Calculations on Ti2SrPbO6 (I-42m) with GGA-PBE (remark: without LO-TO splitting) yield a maximum zone-center phonon frequency (no LO-TO splitting) of 775 cm^-1.
With GGA-PBE, we obtain for K2As2SnS6 (P-3) (remark: without LO-TO splitting) a maximum zone-center phonon frequency (no LO-TO splitting) of 383 cm^-1.